We ran PBE on MnTaB4 [P63mc] (spin-unpolarized) and found that its D(E) averaged from about 0.4 eV below to about 0.4 eV above EF is 0.524 states/eV per atom.
We ran LDA on Sn2SiGeTe8 [Pmmm] and found that its D(E) averaged from about 0.4 eV below to about 0.4 eV above EF is 0.820 states/eV per atom.
When PtNi3Si8 [Cmmm] is calculated with PBE, the D(E) averaged from about 0.4 eV below to about 0.4 eV above EF is 0.294 states/eV per atom.
We ran revTPSS on TiWTa4C6 [C2/m] ((100) biaxial strain, ε = -2.4%) and found that its D(E) averaged from about 0.4 eV below to about 0.4 eV above EF is 0.317 states/eV per atom.
We ran LDA on NbTaC2 [Ama2] and found that its D(E) averaged from about 0.4 eV below to about 0.4 eV above EF is 0.744 states/eV per atom.
We ran PBEsol on VWO4 [Cmmm] (-3% strain along [100], no Poisson relaxation) and found that its D(E) averaged from about 0.4 eV below to about 0.4 eV above EF is 0.541 states/eV per atom, its maximum local spin moment is 1.134 μ_B, its strain energy Es is 20.36 meV/atom and its uniaxial tensile stress (negative in compression) is -20.98 GPa.
When TaTiSi2 [Pmm2] (under 2.5 GPa pressure) is calculated with AM05, the D(E) averaged from about 0.4 eV below to about 0.4 eV above EF is 0.533 states/eV per atom.
When MoWN2 [P3m1] is calculated with PBEsol, the D(E) averaged from about 0.4 eV below to about 0.4 eV above EF is 0.450 states/eV per atom.